DFT results

When Os dissolved in Nb₄N₃ in I4/mmm, No. 139 (chemical potentials bounded by the elemental phases or spontaneous vacancy formation, competing compounds not considered) is calculated with RPBE on r2SCAN geometries (remark: the same calculation in r2SCAN missed its lab check), the equilibrium activation energy of diffusion by Nb vacancies, from its most stable site (Nb-rich) is 4.27 eV and the equilibrium activation energy of diffusion by Nb vacancies, from its most stable site (N-rich) is 2.90 eV.
When Cr dissolved in NbC (niobium(IV) carbide) in Fm3̄m, No. 225 (chemical potentials bounded by the elemental phases or spontaneous vacancy formation, competing compounds not considered) is calculated with r²SCAN (remark: this method missed its lab check; this route is in doubt), the equilibrium activation energy of diffusion by Nb vacancies, from its most stable site (Nb-rich) is 7.69 eV and the equilibrium activation energy of diffusion by Nb vacancies, from its most stable site (C-rich) is 7.62 eV.